Computed values

triclinic Ba<sub>2</sub>Cu<sub>2</sub>F<sub>12</sub>Ni (P-1) | r2SCAN+U | distance between the nearest copper and fluorine atoms: 1.86 angstrom | distance between the nearest nickel and fluorine atoms: 1.92 angstrom | distance between the nearest barium and fluorine atoms: 2.67 angstrom
K3Li3MgI8 (R-3m) | r2SCAN+rVV10 | distance between the nearest magnesium and iodine atoms: 2.97 angstrom | distance between the nearest lithium and iodine atoms: 3.03 angstrom | distance between the nearest potassium and iodine atoms: 3.43 angstrom
trigonal Cl<sub>6</sub>MgNaTm (P-31c) | r2SCAN+rVV10 | distance between the nearest magnesium and chlorine atoms: 2.50 angstrom | distance between the nearest thulium and chlorine atoms: 2.59 angstrom | distance between the nearest sodium and chlorine atoms: 2.80 angstrom
triclinic Ba(OH)I·4H<sub>2</sub>O (P-1) | r2SCAN+rVV10 | distance between the nearest oxygen and hydrogen atoms: 0.97 angstrom | distance between the nearest hydrogen and iodine atoms: 2.59 angstrom | distance between the nearest barium and oxygen atoms: 2.74 angstrom
monoclinic AsCa<sub>6</sub>PSb<sub>2</sub> (P2<sub>1</sub>/c) | r2SCAN+rVV10 | distance between the nearest calcium and phosphorus atoms: 2.79 angstrom | distance between the nearest calcium and arsenic atoms: 2.84 angstrom | distance between the nearest calcium and antimony atoms: 3.14 angstrom
monoclinic C<sub>13</sub>H<sub>18</sub>N<sub>2</sub>O<sub>5</sub> (P2<sub>1</sub>) | r2SCAN+rVV10 | distance between the nearest hydrogen and oxygen atoms: 0.98 angstrom | distance between the nearest carbon and hydrogen atoms: 1.08 angstrom | distance between the nearest carbon and oxygen atoms: 1.25 angstrom | distance between the nearest carbon and nitrogen atoms: 1.33 angstrom | d<sub>NN</sub>(C–C): 1.39 angstrom
monoclinic As<sub>2</sub>O<sub>7</sub>Pd<sub>2</sub> (C2/m) | r²SCAN | distance between the nearest arsenic and oxygen atoms: 1.67 angstrom | distance between the nearest palladium and oxygen atoms: 1.98 angstrom
orthorhombic La<sub>12</sub>Ni<sub>5</sub>Zn (Immm) | r²SCAN | d<sub>NN</sub>(Ni–Ni): 2.69 angstrom | distance between the nearest lanthanum and nickel atoms: 2.75 angstrom | distance between the nearest lanthanum and zinc atoms: 3.44 angstrom
tetragonal Ba<sub>2</sub>InO<sub>6</sub>W (I4/mmm) | r2SCAN+U | distance between the nearest tungsten and oxygen atoms: 1.91 angstrom | distance between the nearest indium and oxygen atoms: 2.15 angstrom | distance between the nearest barium and oxygen atoms: 2.92 angstrom
TiWCrMn (F-43m) | r²SCAN | distance between the nearest titanium and chromium atoms: 2.59 angstrom | distance between the nearest titanium and manganese atoms: 2.59 angstrom | distance between the nearest tungsten and chromium atoms: 2.59 angstrom
monoclinic Ba<sub>2</sub>CoGe<sub>4</sub>Ni<sub>4</sub> (C2/m) | r²SCAN | distance between the nearest nickel and germanium atoms: 2.29 angstrom | distance between the nearest cobalt and nickel atoms: 2.46 angstrom | distance between the nearest barium and germanium atoms: 3.39 angstrom
monoclinic CaIr<sub>3</sub>P<sub>2</sub> (C2/m) | r²SCAN | distance between the nearest iridium and phosphorus atoms: 2.27 angstrom | distance between the nearest calcium and phosphorus atoms: 2.93 angstrom | distance between the nearest calcium and iridium atoms: 2.94 angstrom
NdCu4Au (F-43m) | r²SCAN | d<sub>NN</sub>(Cu–Cu): 2.50 angstrom | distance between the nearest copper and gold atoms: 2.97 angstrom | distance between the nearest neodymium and copper atoms: 2.98 angstrom
hexagonal CeH3S3O12 (P6_3, no. 173) | r2SCAN+U | distance between the nearest hydrogen and oxygen atoms: 0.98 angstrom | distance between the nearest sulfur and oxygen atoms: 1.45 angstrom | distance between the nearest cerium and oxygen atoms: 2.46 angstrom
Mg2Rh3In (Cmmm) | r²SCAN | distance between the nearest magnesium and rhodium atoms: 2.68 angstrom | distance between the nearest rhodium and indium atoms: 2.71 angstrom
tetragonal BaS<sub>4</sub>W (I4<sub>1</sub>/a) | r2SCAN+rVV10 | distance between the nearest tungsten and sulfur atoms: 2.19 angstrom | distance between the nearest barium and sulfur atoms: 3.22 angstrom
orthorhombic Pd<sub>3</sub>PtY<sub>4</sub> (Pmm2) | r²SCAN | d<sub>NN</sub>(Pd–Pd): 2.87 angstrom | distance between the nearest yttrium and platinum atoms: 2.87 angstrom | distance between the nearest yttrium and palladium atoms: 2.88 angstrom
Eu2RhAl4Ge2 (I4/mmm) | r²SCAN | distance between the nearest rhodium and aluminum atoms: 2.51 angstrom | distance between the nearest aluminum and germanium atoms: 2.75 angstrom | distance between the nearest europium and germanium atoms: 3.07 angstrom
trigonal Al<sub>4</sub>Si<sub>6</sub>Y<sub>3</sub> (P-3m1) | r²SCAN | d<sub>NN</sub>(Si–Si): 2.39 angstrom | distance between the nearest aluminum and silicon atoms: 2.48 angstrom | distance between the nearest yttrium and silicon atoms: 2.95 angstrom
Ba3Rh2IrO9 (R-3m) | r²SCAN | distance between the nearest iridium and oxygen atoms: 2.00 angstrom | distance between the nearest rhodium and oxygen atoms: 2.01 angstrom | distance between the nearest barium and oxygen atoms: 2.89 angstrom
hexagonal Mg<sub>5</sub>Pd<sub>3</sub> (P-62m) | r²SCAN | distance between the nearest magnesium and palladium atoms: 2.73 angstrom
monoclinic Au<sub>4</sub>BaSn<sub>4</sub> (C2/m) | r²SCAN | distance between the nearest gold and tin atoms: 2.71 angstrom | distance between the nearest barium and gold atoms: 3.52 angstrom
MnTiTe4 (P2/m) | r2SCAN+rVV10 | distance between the nearest manganese and tellurium atoms: 2.72 angstrom | distance between the nearest titanium and tellurium atoms: 2.73 angstrom
orthorhombic Pd<sub>2</sub>Sn<sub>4</sub>Sr (Pnma) | r²SCAN | distance between the nearest palladium and tin atoms: 2.75 angstrom | distance between the nearest strontium and tin atoms: 3.28 angstrom
triclinic Fe<sub>2</sub>NbO<sub>24</sub>P<sub>6</sub>Ti<sub>3</sub> (P1) | r2SCAN+U | distance between the nearest phosphorus and oxygen atoms: 1.50 angstrom | distance between the nearest titanium and oxygen atoms: 1.88 angstrom | distance between the nearest niobium and oxygen atoms: 1.97 angstrom | distance between the nearest iron and oxygen atoms: 2.15 angstrom
tetragonal CoGeHY (P4/nmm) | r²SCAN | distance between the nearest yttrium and hydrogen atoms: 2.29 angstrom | distance between the nearest cobalt and germanium atoms: 2.33 angstrom
monoclinic Fe<sub>2</sub>Pt<sub>5</sub>Rh<sub>5</sub> (C2/m) | r²SCAN | distance between the nearest iron and rhodium atoms: 2.66 angstrom | distance between the nearest rhodium and platinum atoms: 2.66 angstrom | d<sub>NN</sub>(Pt–Pt): 2.68 angstrom | d<sub>NN</sub>(Rh–Rh): 2.68 angstrom
Fr6SnCl8 (R-3) | r2SCAN+rVV10 | distance between the nearest tin and chlorine atoms: 2.86 angstrom | distance between the nearest francium and chlorine atoms: 3.49 angstrom
tetragonal InLi<sub>4</sub>MgPt<sub>2</sub> (P-4m2) | r²SCAN | d<sub>NN</sub>(Li–Li): 2.69 angstrom | distance between the nearest lithium and magnesium atoms: 2.69 angstrom | distance between the nearest lithium and platinum atoms: 2.71 angstrom | distance between the nearest platinum and indium atoms: 2.73 angstrom
orthorhombic AlCsTe<sub>3</sub>Yb (Cmcm) | r2SCAN+rVV10 | distance between the nearest aluminum and tellurium atoms: 2.59 angstrom | distance between the nearest ytterbium and tellurium atoms: 3.09 angstrom | distance between the nearest cesium and tellurium atoms: 3.83 angstrom
hexagonal B<sub>4</sub>MnTi (P6/mmm) | r²SCAN | d<sub>NN</sub>(B–B): 1.74 angstrom | distance between the nearest manganese and boron atoms: 2.31 angstrom | distance between the nearest titanium and boron atoms: 2.36 angstrom
AgN3O4 (Pbca) | r²SCAN | distance between the nearest nitrogen and oxygen atoms: 1.23 angstrom | d<sub>NN</sub>(N–N): 1.35 angstrom | distance between the nearest silver and nitrogen atoms: 2.28 angstrom